{"formula": "(110) NaCaCoH₆ surface", "sg": "F4̄3m", "case": "slab thickness = 9.8 Å", "xc": "hybrid DFT (HSE06)", "surface energy per unit area [J/m²]": 0.58}
{"formula": "(101) Mg₄GaSn surface", "sg": "P4/mmm", "case": "slab thickness = 15.2 Å", "xc": "DFT (PBEsol)", "surface energy per unit area [J/m²]": 0.61}
{"formula": "(100) Ag₅Cu₃ surface", "sg": "I4mm", "case": "slab thickness = 7.9 Å", "xc": "EAM (force field)", "surface energy per unit area [J/m²]": 1.01}
{"formula": "(100) Hf₂Nb₃C₂N₃ surface", "sg": "C2/m", "case": "slab thickness = 13.8 Å", "xc": "PET-OMAD-S (machine-learned potential)", "surface energy per unit area [J/m²]": 3.81}